DFT results

[RPBE//rev-vdW-DF2] adlayer of CHC on the Si-terminated (10-12) surface of TaSi2, periodic surface cell of 1.53 square nanometres (remark: not checked against measurements; the surface itself rearranges): average formation energy per adsorbate at a coverage of 6.5 nm⁻², relative to gas-phase CH4 and H2 = 3.54 eV, average formation energy per adsorbate at a coverage of 9.2 nm⁻², relative to gas-phase CH4 and H2 = 3.79 eV, average formation energy per adsorbate at a coverage of 11.8 nm⁻², relative to gas-phase CH4 and H2 = 4.10 eV
[r²SCAN+rVV10//rev-vdW-DF2] adlayer of SiF on the Si-terminated (111) surface of CoSi2, periodic surface cell of 1.12 square nanometres (remark: not checked against measurements): Ē_f per adsorbate (θ = 11.7 nm⁻², zero of energy: HF(g), SiH4(g), H2(g)) = -1.48 eV
[optB88-vdW//rev-vdW-DF2] adlayer of NbCp on Si-terminated NbSi2(10-12), periodic surface cell of 2.05 square nanometres (remark: not checked against measurements): ΔE_f per adsorbate at 0.5 nm^-2 vs. Nb(s), CH4(g), H2(g), mean = 3.31 eV, ΔE_f per adsorbate at 1.0 nm^-2 vs. Nb(s), CH4(g), H2(g), mean = 3.32 eV, ΔE_f per adsorbate at 1.5 nm^-2 vs. Nb(s), CH4(g), H2(g), mean = 3.43 eV, ΔE_f per adsorbate at 3.9 nm^-2 vs. Nb(s), CH4(g), H2(g), mean = 4.10 eV
[rev-vdW-DF2] an adlayer of atomic C on Al-terminated θ-CuAl2(001), 1.46 nm² cell (remark: not checked against measurements; the surface itself rearranges): average formation energy per adsorbate at a coverage of 8.2 nm⁻², relative to gas-phase CH4 and H2 = 1.81 eV, average formation energy per adsorbate at a coverage of 10.9 nm⁻², relative to gas-phase CH4 and H2 = 1.87 eV